Task: estimate the HSE06 result for orthorhombic B4PAsSb2 [Amm2, No. 38] (remark: doubtful: it includes the strain energy of another functional's geometry).
Answer: heat of formation 0.1 eV atom⁻¹

Task: estimate the r2SCAN+rVV10 result for GeSe2 [Pa-3].
Answer: heat of formation 0.0 eV atom⁻¹
Measurements on GeSe2 (phase not stated) find a formation enthalpy of -93.2 kJ/mol (298.15 K).

Q: What does r²SCAN give for tetragonal Ti3Ni2Al [P4/mmm, No. 123]?
A: The heat of formation is -0.4 eV atom⁻¹.

Task: estimate the r²SCAN result for tetragonal CdY2GaO [P4/mmm, No. 123].
Answer: heat of formation -1.3 eV atom⁻¹

Task: estimate the rSCAN result for hexagonal Ca2Cu2PAs [P-6m2, No. 187].
Answer: heat of formation -0.9 eV atom⁻¹

Q: What does r2SCAN+SOC give for rhombohedral Rb3K2HgSb2 [R-3m, No. 166]?
A: The heat of formation is -0.5 eV atom⁻¹.

Task: estimate the MACE-MPA-0 (machine-learned potential) result for trigonal ZrMo2Se8 [P-3m1, No. 164] (remark: doubtful: it includes the strain energy of another functional's geometry).
Answer: heat of formation -0.3 eV atom⁻¹

Q: What does HSE06 give for rhombohedral SrCoCuZn [R3m, No. 160]?
A: The heat of formation is -0.1 eV atom⁻¹.

Q: What does LDA give for monoclinic AlSc6InN8 [C2/m, No. 12] (remark: doubtful: it includes the strain energy of another functional's geometry)?
A: The heat of formation is -1.9 eV atom⁻¹.

Task: estimate the PBEsol result for Ti5ZnTl2 [I4/mmm].
Answer: heat of formation 0.0 eV atom⁻¹

Q: What does r²SCAN give for tetragonal Ti5Cu4Pt [P4/mmm, No. 123]?
A: The heat of formation is -0.3 eV atom⁻¹.

Q: What does r²SCAN give for BaSrHgGe [P-43m]?
A: The heat of formation is -0.6 eV atom⁻¹.

Task: estimate the r2SCAN+D3(BJ) result for hexagonal AsS2 [P63/mmc, No. 194].
Answer: heat of formation 0.3 eV atom⁻¹

Task: estimate the HSE06 result for Ba3Nb2ZrO9 [P-3m1] (remark: doubtful: it includes the strain energy of another functional's geometry).
Answer: heat of formation -3.1 eV atom⁻¹

Q: What does r²SCAN give for InGa3Al4As8 [R3m]?
A: The heat of formation is -0.5 eV atom⁻¹.

Task: estimate the PBEsol result for monoclinic Pd2Cu2Sn [C2/m, No. 12].
Answer: heat of formation -0.3 eV atom⁻¹

Q: What does MACE-MPA-0 (machine-learned potential) give for cubic Y2O3 [Ia-3, No. 206]?
A: The heat of formation is -3.7 eV atom⁻¹.
In the lab, Y2O3 (Ia-3) shows a formation enthalpy of -455.4 kcal/mol (cubic, 298 K).

Task: estimate the PBEsol result for RbYCl2Br2 [R3m].
Answer: heat of formation -2.1 eV atom⁻¹

Task: estimate the r²SCAN result for YRu4Si6 [I-42m].
Answer: heat of formation -0.6 eV atom⁻¹

Task: estimate the r2SCAN+SOC result for monoclinic C6H6Te6 [P21/c, No. 14] (remark: doubtful: it includes the strain energy of another functional's geometry).
Answer: heat of formation 0.3 eV atom⁻¹

Task: estimate the r2SCAN+rVV10 result for TiPt2Al5 [P2/m].
Answer: heat of formation -0.6 eV atom⁻¹

Task: estimate the LDA result for tetragonal Sr2PtH4 [I4/mmm, No. 139] (remark: doubtful: it includes the strain energy of another functional's geometry).
Answer: heat of formation -0.7 eV atom⁻¹

Q: What does MS-PBEl give for Rb2TiWN4 [I-4]?
A: The heat of formation is -0.7 eV atom⁻¹.

Q: What does HSE06 give for rhombohedral Sr2TiBiS6 [R-3, No. 148] (remark: doubtful: it includes the strain energy of another functional's geometry)?
A: The heat of formation is -1.2 eV atom⁻¹.